Simulation summary

HSE06-D3(BJ)//r2SCAN+rVV10 run on amorphous Si3N4 with 4.3 NH2 and 4.3 NH per nm², reaction N-H* + Ru(EtCp)2 → N-Ru(EtCp)* + EtCpH (Ru(EtCp)2 = bis(ethylcyclopentadienyl)ruthenium) at a full inhibitor layer of (3-aminopropyl)triethoxysilane (bound by APTES → SiC9H22NO3* + H*; 1.7 per nm²), 1.16 nm² cell (remark: not checked against measurements; an unconfirmed saddle; its edge-sharing tetrahedra may be unusually reactive; one patch of a glass that a learned potential made; the reference layer relaxed to a lower form; the slab has a lower form) finished: transition-state energy (relative to the separated reactants) = 2.09 eV, activation barrier (from the adsorbed state) = 2.99 eV, shift of the transition-state energy by the inhibitor (inhibited less uninhibited surface, each at its best site) = 0.41 eV